[rev-vdW-DF2 with spin-orbit coupling] parallel-stacked bilayer MoSi2N4 (AbBcBbA BcCaCcB), 4 GPa pressure applied perpendicular to the layers, first letter is the lowest site, anion sites in capitals (remark: not checked against measurements): zone-center VBM energy with the top-side vacuum level set to zero = -5.215 eV, layer-projected weight of the valence band maximum (VBM) on layer 1 from the bottom = 95 %, layer-projected weight of the valence band maximum (VBM) on layer 2 from the bottom = 5 %, E_C(K) − E_vac,top = -3.800 eV, layer 1 contribution to the CBM (layers counted from the bottom) = 0.00 %, layer 2 contribution to the CBM (layers counted from the bottom) = 100 %
[rev-vdW-DF2] monolayer SnSSe on monolayer HfSe2, Se-Sn-S from the bottom, in AbC AbC stacking, site order bottom to top, uppercase = anion, coherently strained layers (remark: not checked against measurements): valence band edge referenced to the upper vacuum level = -6.075 eV, E_C − E_vac,top = -5.705 eV
[r²SCAN+rVV10] bilayer of GaSe-type Ga2SeTe (Te-Ga-Ga-Se from the bottom) on SnSe2 in AbC AbbA stacking, site order bottom to top, uppercase = anion, coherently strained layers (remark: not checked against measurements; rough, as the gap is nearly or fully closed): zone-center VBM energy with the top-side vacuum level set to zero = -5.509 eV, layer-projected weight of the valence band maximum (VBM) on layer 1 from the bottom = 0.00 %, layer-projected weight of the valence band maximum (VBM) on layer 2 from the bottom = 100 %, E_CBM(M) − E_vac (top side) = -5.458 eV, layer 1 contribution to the CBM (layers counted from the bottom) = 95 %, layer 2 contribution to the CBM (layers counted from the bottom) = 5 %
[DFT (LDA)] BP atop S-W-Se (bottom to top) WSSe, AbA Ba stacking, site order bottom to top, uppercase = anion, coherently strained layers (remark: not checked against measurements): valence band edge referenced to the upper vacuum level = -5.285 eV, E_C − E_vac,top = -4.503 eV
[rev-vdW-DF2] 0°-aligned MgCl2-on-HfS2 heterobilayer in the AbC AbC registry, site order bottom to top, uppercase = anion, coherently strained layers (remark: not checked against measurements): valence band edge referenced to the upper vacuum level = -6.432 eV, E_C − E_vac,top = -5.234 eV
[r²SCAN+rVV10] single-layer NbOI2-type TaOBrI with Br up and I down, relaxed from a polar start (remark: not checked against measurements; it has no polar well): valence band maximum relative to the vacuum above (at X) = -5.766 eV, E_C(Y) − E_vac,top = -4.575 eV
[rev-vdW-DF2] bilayer of GaSe-type GaInS2 (S-In-Ga-S from the bottom) on PtSe2 in AbC AccA stacking, site order bottom to top, uppercase = anion, coherently strained layers (remark: not checked against measurements): valence band edge referenced to the upper vacuum level = -5.393 eV, E_C − E_vac,top = -4.374 eV
[rev-vdW-DF2] a bilayer of GaSe-type Ga2SeTe (Se-Ga-Ga-Te from the bottom) on ZrSe2 in AbC BaaB stacking, sites lettered from the bottom, anions in capitals, strained to a common lattice (remark: not checked against measurements; rough, as the gap is nearly or fully closed): valence band edge referenced to the upper vacuum level = -4.955 eV, E_C − E_vac,top = -4.923 eV